Calculated properties

Crystal	Symmetry	System	Functional	Remark	Electron work function [eV]
CoPt₄Ni	P4/mmm, no. 123	(110) surface plane, 5.7 Å thick layer	PBEsol	-	5.49
PdCuGa	I4mm	(100) surface, 7.7 Å film	LDA	-	4.80
Nb4Au	C2/m	(001) surface, 21.7 Å film	LDA	-	3.63
LaTiO₃	C2/m, no. 12	(100) surface plane, 13.1 Å thick layer	AM05	doubtful	1.54
VNiGa	I4mm, no. 107	(110) surface plane, 3.8 Å thick layer	HSE06	-	4.50
Sc₄Ru₂ZnGa	R3̄m, no. 166	(112̄0) surface plane, 9.1 Å thick layer	PBEsol	-	3.75
FeAu4	I4/mmm	(101) surface, 8.4 Å film	PBEsol	-	5.07
Sc₂Pd₃Sn₂	R3m, no. 160	(112̄0) surface plane, 4.5 Å thick layer	HISS	-	3.87
MgLaCu₂	P6₃/mmc, no. 194	(101̄0) surface plane, 11.9 Å thick layer	HSE06	-	2.90
Ba₄Ag₂O	P2₁/m, no. 11	(100) surface plane, 14.6 Å thick layer	PBEsol	-	2.22
Nb₂MoGa₂	P4/mbm, no. 127	(100) surface plane, 10.1 Å thick layer	MVS	-	4.33
Ir₂Cu₃	R3̄m, no. 166	(101̄1) surface plane, 6.9 Å thick layer	HSE06	-	4.83
LaZnAl	Imm2, no. 44	(100) surface plane, 4.6 Å thick layer	WC	-	3.00
VPtGa	I4mm, no. 107	(110) surface plane, 9.8 Å thick layer	v2-sregTM	-	4.51
Ti2Pt2In	P4/mbm	(100) surface, 11.0 Å film	PBEsol	-	4.16
Zr₅Ti₄Ir₄	I4/m, no. 87	(101) surface plane, 4.0 Å thick layer	MS1	-	3.09
Fe3Co2	I4/mmm	(001) surface, 21.1 Å film	PBEsol	-	4.07
Pd₂Ni₂Zn₃	R3̄m, no. 166	(101̄1) surface plane, 3.5 Å thick layer	TM	-	4.36
K₂PdNiH₆	P3̄m1, no. 164	(112̄0) surface plane, 8.4 Å thick layer	PBEsol	-	2.63
CaLaPd₄Ga₂	-	film, in (112̄0) orientation,, around 9 angstroms thick, outermost calcium swapped out for magnesium	r2SCAN	-	3.80
Ti₄AuIn₃	P4/mmm, no. 123	(110) surface plane, 6.2 Å thick layer	HISS	-	4.27
Al₈Si	I4/mmm, no. 139	(101) surface plane, 10.8 Å thick layer	HSE06	-	4.29
Zn₃Al	P4/mmm, no. 123	(110) surface plane, 7.8 Å thick layer	r2SCAN	doubtful	4.54
BaAg2Al	P63/mmc	(10-10) surface, 7.9 Å film	PBEsol	-	3.28